Calculated properties

bare TiN(100) surface, MoCl5 adsorbed on a full inhibitor layer of benzenethiol (bound by PhSH → C6H5S* + ½ H2; 2.8 per nm²), 1.78 nm² cell, gas at 10 Pa by transition-state theory on rev-vdW-DF2//r²SCAN+rVV10 (remark: not checked against measurements; with estimated vibrations) -> lg θ_eq for molecular adsorption at 400 °C, with no reactions considered 0.0
methylated a-SiO2 slab modeling SiOCH, bearing 2.8 Si-CH3 groups and 1.4 OH groups per nm², bis(cyclopentadienyl)cobalt adsorbed on a full inhibitor layer of bis(dimethylamino)dimethylsilane (bound by SiMe2(NMe2)2 + H* → SiC4H12N* + C2H7N; 0.7 per nm²), 1.45 nm² cell, gas at 10 Pa by transition-state theory on rev-vdW-DF2//r²SCAN+rVV10 (remark: not checked against measurements; one patch of a glass that a learned potential made; the slab may have a lower form; with estimated vibrations) -> lg θ_eq for molecular adsorption at 250 °C, with no reactions considered -7.5
a-Si3N4 with 4.3 NH2/nm² and 4.3 NH/nm², RuO4 adsorbed on a full inhibitor layer of CF3COOH (bound by CF3COOH + NH2* → C2O2F3* + NH3; 3.4 per nm²), 1.16 nm² cell, gas at 10 Pa by transition-state theory on rev-vdW-DF2//r²SCAN+rVV10 (remark: not checked against measurements; one patch of a glass that a learned potential made; the slab has a lower form; with estimated vibrations) -> lg θ_eq for molecular adsorption at 250 °C, with no reactions considered -8.4
bare Ru(0001) surface, MoO2Cl2 adsorbed, 1.01 nm² cell, gas at 10 Pa by transition-state theory on optB88-vdW//r²SCAN+rVV10 (remark: not checked against measurements; the adsorbed molecule has a nearly broken bond) -> lg θ_eq for molecular adsorption at 250 °C, with no reactions considered 0.0
a-Al2O3 with a surface OH coverage of 7.2 per nm², MoOF4 adsorbed, 1.11 nm² cell, gas at 10 Pa by transition-state theory on ωB97M-V//r²SCAN+rVV10 (remark: not checked against measurements; one patch of a glass that a learned potential made; the reference surface relaxed to a lower form; the slab has a lower form) -> lg θ_eq for molecular adsorption at 250 °C, with no reactions considered 0.0
bare W(110) surface, SiH2I2 adsorbed, 1.13 nm² cell, gas at 10 Pa by transition-state theory on r²SCAN+rVV10 (remark: a lower, reacted state exists) -> lg θ_eq for molecular adsorption at 250 °C, with no reactions considered 0.0